{"formula": "CaZn13", "sg": "Fm-3c", "xc": "r2SCAN meta-GGA", "minimum Zn–Zn interatomic distance [Å]": 2.51, "shortest Ca–Zn bond length [Å]": 3.49}
{"formula": "monoclinic Tl3Sn2TaSe6", "sg": "C2/m, no. 12", "xc": "r2SCAN+rVV10", "enthalpy of formation [eV per atom]": -0.61}